First-principles data

At the rVV10 level, Bi2SSe2 (space group R-3m, #166) (remark: without LO-TO splitting) shows a highest zone-center phonon frequency of 204 cm-1.